* pyrite-type GeN2 (Pa-3), at 10 GPa: mBJ calculated bandgap energy 4.21 eV
* MgInAlSe3S (P1): HSE03 calculated bandgap energy 2.73 eV
* MgHg4Se2Te3 (R3m): PBEsol calculated bandgap energy 0.00 eV
* Pt3Pd3Ag3AlIn2 (Cmm2): r2SCAN calculated bandgap energy 0.00 eV
* Ba2STe (P4/mmm): DD-RSH-CAM calculated bandgap energy 2.94 eV
* Ti2Ta2Mo (P-1): HSE12s calculated bandgap energy 0.00 eV
* BiSeO (I4/mmm): r2SCAN calculated bandgap energy 0.63 eV
* LaAlSn2 (P-3m1), lattice parameters set to LaAlGe2 values: HSE06 calculated bandgap energy 0.00 eV
* mercury(II) selenide (Pnma), biaxially strained by -1.5% in the (100) plane: r²SCAN+D3(BJ) calculated bandgap energy 0.35 eV; vs experiment: unstrained HgSe (F-43m): band gap 0.0 eV (zero-gap material)
* TiHfSi2 (Pmc21): HSE06 calculated bandgap energy 0.00 eV
* AgZnAsO4 (I-4): HSE06 calculated bandgap energy 2.81 eV
* Ga3AlN3As (P3m1), applied [1-100]–[11-20] shear of +3.6%: HSE06 calculated bandgap energy 0.00 eV
* Ni3InAl2 (P4/mmm): HSE06 calculated bandgap energy 0.00 eV
* Sr2HfO4 (Pbam): HSE06 calculated bandgap energy 5.03 eV
* SrCaO4 (C2), +3% biaxial strain in the (001) plane: PBE0 calculated bandgap energy 5.83 eV
* Y2Cu2Sn (Cmmm): LDA calculated bandgap energy 0.00 eV